With MACE-MPA-0 (machine-learned potential), we obtain for SrHfO2 (space group R3m) a second-order elastic constant C44 of 26.74 GPa, a Poisson's ratio (Hill) of 0.354, a longitudinal wave speed cL in a polycrystal of 3.842 km s⁻¹, a S-wave velocity of the polycrystalline material of 1.824 km s⁻¹ and a θD from elastic constants of 233.3 K.